DFT results

Ga2AgPd (space group P4/mmm)
functional: DFT-r2SCAN
magnetic moment: 0.00 μB/atom

Cs2Hg3Sn2 (space group P-43m)
functional: DFT-r2SCAN
magnetic moment: 0.00 μB/atom